Simulation summary

Formula	Symmetry	System	Functional	Result
TiHf4C5	R-3m	compare: mixture	PBEsol	Eg (PBEsol) 0.00 eV
Re2V3Ge	P6_3/mmc	-	r2SCAN	atomic volume 14 Å3/atom
Zn2AgBO4	I-42m	-	r2SCAN	mass density 6.27 g/cc; signed distance to the hull of all other phases (positive above) 45 meV/atom; cohesive energy 4.56 eV atom⁻¹
Y2ON	R-3m	-	r2SCAN	width of the transparency window above the lowest plasmon 1.12 eV; width of the photon-energy range with indefinite permittivity 0.00 eV; C* 65; L* 90; a* (redness/greenness) -13; b* 63